DFT results

AuCuNi₃Sn₂ [P1, No. 1], neutral Sn on the Au site (Sn_Au), 35-atom supercell, referenced to the pure elements by GGA-PBEsol -> formation energy -0.5 eV
In₂CrAlO₆ [R3, No. 146] by r²SCAN -> formation energy -2.3 eV per atom
Cs₂KTiF₆ [Fm3̄m, No. 225] by HISS -> largest spin moment on one atom 0.794 μB
MoIr₃Al₂ (110) surface [P4/mmm, No. 123], 10.2-Å-thick slab by r2SCAN+SOC -> work function 4.9 eV
Cu₂InO₄ [I4₁/a, No. 88], neutral Cu vacancy defect (Vac_Cu), calculated in a cell of 28 atoms by AM05 -> density of states within about 0.4 eV of the Fermi level 0.279 states/eV per atom, net spin moment of the cell 0.000 μB, largest spin moment on one atom 0.001 μB
KCuS [Pnma, No. 62], substitutional Ni on the Cu site (Ni_Cu), 1 in every 8 substituted by HSE -> calculated widest gap near the Fermi level 2.656 eV, calculated gap between filled and empty levels 2.656 eV, net spin moment of the cell 1 μB, largest spin moment on one atom 0.957 μB
NbCrTe₅ [P2₁/m, No. 11] by r²SCAN -> magnetic moment 0.4 μB per atom
EuPtGe [P2₁3, No. 198], substitutional La on the Eu site (La_Eu), 1 in every 8 substituted by r²SCAN -> density of states within about 0.4 eV of the Fermi level 1.827 states/eV per atom, spin polarisation near the Fermi level 85.59 %, net spin moment of the cell 48.95 μB, largest spin moment on one atom 6.877 μB
Hf₄C₂SbTe [P6̄m2, No. 187], substitutional B on the C site (B_C), 1 in every 8 substituted by r²SCAN -> lattice constant a 3.478 Å, lattice constant c 13.43 Å, mean distance from the doped site to its 6 nearest neighbours 2.356 Å, change in volume per atom 0.744 %
Ba2SrIn [P4/mmm], Sn substituting for In, 10% Sn by r²SCAN (remark: doubtful: the k-mesh, or the interpolation on it, may be too coarse) -> lattice constant a 4.347 Å, lattice constant c 10.64 Å, change in volume per atom -0.233 %
hexagonal InGaO3 [P63/mmc], Na substituting for In, 1 in 6 by HSE (remark: doubtful: it includes the strain energy of another functional's geometry) -> substitution energy 5.6 eV
ordered Li₂S₀.₅Se₀.₅ [P4/mmm, No. 123], substitutional P on the S site (P_S), 1 in every 4 substituted by HSE -> calculated widest gap near the Fermi level 1.649 eV, calculated gap between filled and empty levels 0.549 eV, net spin moment of the cell 1 μB, largest spin moment on one atom 0.325 μB